{"compound": "monoclinic HfO2", "system": "complex formed by a Zr dopant on a Hf site and a Ba dopant on a Hf site, charge -1, spin 1/2, about C1 symmetry, nucleus: Ba with 8 O at 2.38 to 3.28 Å, part of the defect, 4.43 Å from the atom with the most spin", "method": "HSE06", "remark": "this charge is never the stable one", "quadrupole coupling eQVzz/h of ¹³⁷Ba [MHz]": -118, "field-gradient asymmetry η": 0.73, "net spin on the atom (in its Voronoi cell) [electrons]": 0.023, "net s spin on the atom (in its PAW sphere) [electrons]": 0.002, "net p spin on the atom (in its PAW sphere) [electrons]": 0.016, "net d spin on the atom (in its PAW sphere) [electrons]": 0.008}
{"compound": "quartz (SiO2)", "space_group": "No. 154", "system": "complex formed by a Mg dopant on a Si site and a F dopant on an O site, total magnetic moment 1 μB for q = +2 and 0 μB for q = +1", "method": "HISS", "remark": "it has rearranged away from the named sites; such barriers missed their lab check, and real ones can be far lower", "classical capture barrier from the configuration-coordinate curves (hole capture at charge +1) [eV]": 0.04, "Marcus capture barrier (hole capture at charge +1) [eV]": 0.04}
{"compound": "β-Si3N4(0001) with 6.0 Si-H and 6.0 NH per nm²", "system": "one impact of a neutral 25 eV Ar atom, incident along the normal, on a line that passes 0.10 Å from H 0.6 Å above the top and 0.53 Å from N 0.2 Å below the top, slab at 0 K", "method": "r²SCAN molecular dynamics", "remark": "one trajectory, not a mean", "greatest depth of the Ar (below the host's highest atom, negative above it) [Å]": -0.02, "closest approach of the projectile to any H atom [Å]": 1.43, "closest approach of the projectile to any N atom [Å]": 1.83, "closest approach of the projectile to any Si atom [Å]": 2.45, "greatest recoil energy of any of the slab's Si atoms [eV]": 1.65, "greatest recoil energy of any of the slab's N atoms [eV]": 5.08}
{"compound": "CN_ad → C_ad + N_ad on the (100) surface of Rh", "method": "rev-vdW-DF2", "remark": "this method missed its lab check", "activation barrier from the adsorbed reactant [eV]": 1.65}
{"compound": "the reactant complex of the gas-phase protolysis TaBr3F2 + HF → TaBr2F3 + HBr", "system": "singlet", "method": "ωB97X-D3(BJ)", "H-Br distance (bond that the reaction forms) [Å]": 2.40, "H-Br Mayer bond order (bond that the reaction forms)": 0.07}
{"compound": "AlN(0001)-2x2 (clean, with Al adatoms)", "system": "reaction Zn(C2H5)2(g) → ZnC2H5* + C2H5* (dissociative adsorption; ZnC2H5 goes to the Al adatom and C2H5 to the Al rest atom) at an adatom and the nearest rest atom (bare Al and bare Al), simulation cell of area 1.00 nm²", "method": "RPBE//r²SCAN+rVV10", "remark": "not checked against measurements", "adsorption energy before reaction (negative if bound) [eV]": 0.35, "reaction energy (from the separated reactants to the product) [eV]": -0.96}
{"compound": "NH3-covered Ir(100)", "system": "A = 1.19 nm²", "method": "r²SCAN+rVV10//rev-vdW-DF2", "remark": "at best metastable in rev-vdW-DF2; a forced packing, past saturation", "mean adsorption energy per adsorbate (negative if bound) (8.4 per nm²) [eV]": -0.64}